First-principles data

Task: estimate the Stillinger-Weber (force field) result for Zn2TeSe [P-4m2].
Answer: mixing energy relative to ZnTe and ZnSe in the F$\bar{4}$3m structure 16.91 meV/atom

Q: What does rev-vdW-DF2 give for Zn$_{4}$TeSe$_{3}$ [P$\bar{4}$3m] (remark: doubtful: it includes the strain energy of another functional's geometry)?
A: The mixing energy relative to ZnTe and ZnSe in the F$\bar{4}$3m structure is 18.83 meV/atom.